HSE gives a complex of a selenium dopant on a phosphorus site and a phosphorus-on-indium antisite (SeP–PIn) in InP (remark: shallow levels aren't counted) a highest stable charge of 2 e and a lowest stable charge of 1 e.

r²SCAN predicts that the (110) surface of Ag3(NO3)2(N3) in Cmc21 (ending in Ag over O, from the bulk band edges) has an ionization energy of 5.8 eV.

HSE gives a complex of a calcium dopant on a hafnium site and a barium dopant on a hafnium site (CaHf–BaHf) in monoclinic HfO2 in P2_1/c, #14 (remark: the host may rearrange around Ba_Hf–Ca_Hf(0); the host may rearrange around Ba_Hf(0); the host may rearrange around Ca_Hf(0)) a binding energy (positive if they attract) (between neutral defects) of 1.70 eV.

r²SCAN gives the (10-10) face of 2H-GaP (top layer GaP, then GaP, from the bulk band edges) an electron affinity of 3.6 eV. Measurements on GaP (F-43m) find an electron affinity of 4 eV (300 K).

r²SCAN predicts that a neutral magnesium vacancy (VMg) in MgCuF5 in C2/c, #15 (Mg-rich) has a unrelaxed formation energy of 13.60 eV and a change of net moment of 2 μB.

r2SCAN+rVV10 with HSE06 band edges predicts that Sn on In's site in In2MoO4(TeO3)2 in P21/c (site 4e at 0.18 0.74 0.13, in the growth that favours it most) has a formation energy with Fermi level in mid gap of 0.18 eV.

r²SCAN predicts that a neutral Sr vacancy in Sr4RhO6 in R-3c (site 6a at 0 0 0.25, Sr-rich) has a defect formation energy of 5.9 eV.

r²SCAN predicts that the (111) face of CuCaSrGeSi2 in Fmmm, #69 (top layer CuSi, then SrCa) has a work function of 3.3 eV.

r2SCAN with HSE06 band edges gives a chromium dopant on a titanium site (CrTi) in TiO2-II (at the allowed chemical potentials that minimize its formation energy) a formation energy with Fermi level at valence band top (charge +2) of -2.54 eV, a formation energy with Fermi level at valence band top (charge +1) of -1.11 eV, a formation energy with Fermi level at valence band top (charge 0) of 0.46 eV and a formation energy with Fermi level at valence band top (charge -1) of 2.36 eV.

PBE0 gives a complex of an oxygen vacancy and a niobium dopant on a tin site (VO–NbSn) in rutile SnO2 in P4_2/mnm, #136 a transition level above valence band (+3/+1) of 2.66 eV.

HSE predicts that the (110) surface of zinc-blende BP in F-43m (ending in BP over BP, from the bulk band edges) has an electron affinity of 4.0 eV.

r2SCAN+rVV10 with HSE06 band edges predicts that a thulium dopant on a calcium site (TmCa) in ordered Sr0.5Ca0.5Se in P4/nmm, #129 (remark: further charges may be stable; 4f levels left out) has a transition level above valence band (+1/0) of 2.95 eV and a transition level below conduction band (+1/0) of 0.04 eV.

r2SCAN with HSE06 band edges predicts that a potassium dopant on a barium site (KBa) in Nb2Ba4TeO12 in R3m, #160 (crystallographic site 3a located at 0, 0, 0.15) (remark: further charges may be stable) has an emission width at 300 K (electron capture at charge 0) of 0.65 eV.

r²SCAN gives dilute-limit As incorporation in Mn5Si3-type Zr5Si3 in P6_3/mcm, #193 (remark: it replaces Si) a heat of solution at saturation of -0.07 eV and a change of volume of 0.3 Å³ per solute atom.

HSE gives a boron vacancy (VB) in MgBa2B6O12 in R-3, #148 a transition level above valence band (+1/0) of 2.39 eV, a transition level below conduction band (+1/0) of 4.80 eV, a transition level above valence band (0/-1) of 2.62 eV, a transition level below conduction band (0/-1) of 4.57 eV, a transition level above valence band (-1/-2) of 3.54 eV and a transition level below conduction band (-1/-2) of 3.65 eV.

r2SCAN+U gives the (110) surface of Ca2Mn3O8 in C2/m (ending in O over O and Ca) a surface energy of 1.2 J/m2.

r2SCAN+U gives the (001) face of CrLaO3 in Pnma, #62 (top layer 2 O, then O) an outer atoms move out from slab middle (O) of -0.28 Å.

HSE predicts that interstitial indium (In_i) diffusion in Al2O3 in C2/m, #12 (θ-phase, 1+ charge state) has a migration barrier (along [0 1 0]) of 1.09 eV.

r²SCAN gives the (100) face of GaNaH4 in Cmcm, #63 (top layer H, then NaGaH2, from the bulk band edges) an ionization energy of 7.0 eV.

r²SCAN gives the (110) face of PbSr in Cmcm, #63 (top layer Sr, then Pb) an outer atoms move out from slab middle (Sr) of -0.35 Å.

HSE predicts that a chromium dopant on an erbium site (CrEr) in Bi2ErO4Cl in P4/mmm, #123 (remark: further charges may be stable; 4f levels left out) has a transition level above valence band (+2/0) of 0.77 eV and a transition level below conduction band (+2/0) of 1.68 eV.

r²SCAN gives the (001) face of Zn5Ba in Cmcm, #63 (top layer BaZn3, then 2 Zn) a work function of 2.7 eV.

HSE06 on a learned potential's paths predicts that O migration by the interstitial mechanism in La3YO6 in Ia-3 (charge: -2, path: the easiest) has a migration barrier of 1.00 eV.

r2SCAN+rVV10 with HSE06 band edges gives a zirconium dopant on a scandium site (ZrSc) in ScYSe3 in C2/m, #12 (crystallographic site 2a located at 0, 0, 0) a zero phonon line (hole capture at charge 0) of 1.26 eV, a relaxation energy (hole capture at charge 0) of 0.21 eV, an emission peak if radiative (hole capture at charge 0) of 1.05 eV and an emission width at 300 K (hole capture at charge 0) of 0.25 eV.